DFT results

We ran r2SCAN meta-GGA on UNTe in P4/nmm and found that its theoretical band gap is 0.00 eV.
We ran r2SCAN+D4 on SbSe2Br7 in No. 2 and found that its theoretical band gap is 1.10 eV.
When TiZnSb in P4/nmm is calculated with DFT (PBE), the theoretical band gap is 0.00 eV.
When TlB2F7 in No. 205 is calculated with r2SCAN0, the theoretical band gap is 8.60 eV.
When BeKSb in No. 187 is calculated with HSE06 hybrid DFT, the theoretical band gap is 1.29 eV.
Experimentally, PbBiO2Br (anti-ThCr2Si2 type) has a band gap of 2.47 eV. When PbBiO2Br in Cmcm is calculated with HSE06 hybrid DFT, the theoretical band gap is 2.87 eV.
We ran HSE06 hybrid DFT on lutetium(III) telluride in No. 167 and found that its theoretical band gap is 1.68 eV.
When Cd3Mn2O5 in C2/m is calculated with r2SCAN+U, the theoretical band gap is 0.17 eV.